First-principles data

[r²SCAN] monoclinic Mg6Pt5H7 (magnesium platinum hydride) (C2/m, no. 12), (11-2) face: surface energy γ = 0.85 J/m²